* NaSe in P63/mmc: GW (G0W0 from r²SCAN) computed band gap E_g 2.15 eV
* LaPtGa2Al in Imm2: PET-OMat-S (machine-learned potential) heat of formation -0.86 eV/atom
* Hf3Si2 in P4/mbm, (101)-oriented surface, 8.0 Å thick film: r2SCAN meta-GGA surface energy per unit area 2.48 J/m2
* IrSr3O6 in R-3, N_{O} (site 1 of 2), 1 out of 24: r2SCAN meta-GGA (remark: not the ground state) net spin magnetic moment per cell 9 μ_B, maximum local spin moment 1.388 μ_B